Compound & Case & Method & Remark & E$_{VBM}$ − E$_{VBM}$(wurtzite), aligned at the anions [eV] & Conduction band minimum relative to that of the wurtzite phase, anion-aligned [eV] \\
\hline
B3-type AlN with cation-site occupancies of 16.7% Mg and 16.7% Ge & stress-free, Al$_{32}$Mg$_8$Ge$_8$N$_{48}$ SQS supercell, one configuration & HSE06 on r²SCAN+rVV10 geometries & not checked against measurements & -0.38 & -0.04 \\
sphalerite-structure GaN:Cr (25 at.% of cations) & stress-free, Ga$_{36}$Cr$_{12}$N$_{48}$ SQS supercell, one configuration & HSE06 on r²SCAN+rVV10 geometries & not checked against measurements & 0.09 & 0.03 \\
B3-type AlN with cation-site occupancies of 25% Mg and 25% Zr & stress-free, Al$_{24}$Mg$_{12}$Zr$_{12}$N$_{48}$ SQS supercell, one configuration & HSE06 on r²SCAN+rVV10 geometries & not checked against measurements & -0.54 & -0.24 \\
h-BN-like bulk Al$_{0.75}$Sc$_{0.25}$N (layers kept flat) with 4.17% cation-site Si and 4.17% anion-site C substitution & stress-free, Al$_{34}$Sc$_{12}$Si$_2$C$_2$N$_{46}$ SQS supercell, one configuration & HSE06 on r²SCAN+rVV10 geometries & not checked against measurements & 0.92 & -0.31 \\
layered hexagonal (held flat) AlN with B on 8.33% of the cation sites and Gd on 8.33% of the cation sites & stress-free, one quasi-random Al40B4Gd4N48 cell & HSE06 on r²SCAN+rVV10 geometries & not checked against measurements; 4f levels left out & 0.72 & -0.15 \\